DFT results

crystal & space group & case & functional & computed band gap [eV] & measured \\
\hline
C5FeSe5 & C2/c & - & LDA & 1.51 & - \\
LaAuSi & P63mc & on the lattice of LaAuGe & r²SCAN & 0.00 & - \\
Al2NbVO8 & No. 51 & +1.2% equibiaxial strain in (001) & r²SCAN & 3.27 & - \\
Au3NbS2Se2 & No. 35 & - & RS-DDH & 1.33 & - \\
Ga8P4As3Sb & P3m1 & - & HSE & 0.46 & - \\
Y3Co7Ru2 & No. 166 & - & GGA-PBEsol & 0.00 & - \\
Cd4HgSeTe4 & No. 107 & - & GGA-PBEsol & 0.00 & - \\
MgCdHg2Se4 & No. 156 & -2% equibiaxial strain in (0001) & GGA-PBEsol & 0.00 & - \\
FeSi & Pm-3m & +1.5% biaxial strain in the (111) plane, other dimensions held & HSE & 0.00 & unstrained FeSi (ε, B20, P213): band gap = 0.06 eV \\
LaPtAu2 & No. 15 & - & vdW-DF3-opt1 & 0.00 & - \\
C7H8N4S & No. 4 & -3% equibiaxial strain in (001) & RS-DDH & 4.82 & - \\
NiAg8In5 & No. 38 & (001) in-plane biaxial strain of -1.5%, no out-of-plane cell relaxation & GGA-PBEsol & 0.00 & - \\